First-principles data

24R-silicon carbide
functional: r2SCAN
lattice parameter a: 3.079 angstrom
c-axis length: 60.41 angstrom
experiment: a = 3.073, c = 52.78 Å (21R)

Zn₅Cd₂S₇ in Cm, No. 8, Mg_Cd (site 1 of 2), 1 in 4
functional: r2SCAN
lattice parameter a: 12.93 angstrom
cell length b: 3.880 angstrom
c-axis length: 11.73 angstrom
doped-site bond distance d_avg, averaged over the 4 nearest neighbours: 2.439 angstrom
per-atom volume change ΔV/V_0: -0.750 %

Ba3Ru4Ga4 in I-43m
functional: r2SCAN
lattice parameter a: 7.916 angstrom

Ga₅Ba, (10-10) thin film, about 8 Å thick
functional: PBEsol
lattice parameter a: 4.555 angstrom
cell length b: 7.243 angstrom
avg. NN distance r_NN: 2.753 angstrom
vertical distance between the top and bottom atoms: 6.369 angstrom

Al₆Cu₂AgNi in Cm, No. 8
functional: r2SCAN
lattice parameter a: 12.25 angstrom
cell length b: 4.122 angstrom
c-axis length: 7.257 angstrom
mass density: 5.042 g cm⁻³
avg. NN distance r_NN: 2.444 angstrom
β angle of the conventional unit cell: 125.0 degrees

La2Co2GeSi in P4mm, As substituting for Ge, 1 in 4
functional: PBEsol
lattice parameter a: 4.061 angstrom
c-axis length: 7.068 angstrom
doped-site bond distance d_avg, averaged over the 4 nearest neighbours: 2.376 angstrom
per-atom volume change ΔV/V_0: -0.109 %

wurtz-stannite MgCu2SiSe4, Cu-site B, 1-in-8 replacement
functional: r2SCAN
lattice parameter a: 7.836 angstrom
cell length b: 6.998 angstrom
c-axis length: 6.287 angstrom
doped-site bond distance d_avg, averaged over the 4 nearest neighbours: 2.099 angstrom
per-atom volume change ΔV/V_0: -2.170 %

InCuCoNb in F-43m, No. 216, Ga_Co, 1 in 8
functional: r2SCAN
lattice parameter a: 6.202 angstrom
doped-site bond distance d_avg, averaged over the 8 nearest neighbours: 2.777 angstrom
per-atom volume change ΔV/V_0: 1.784 %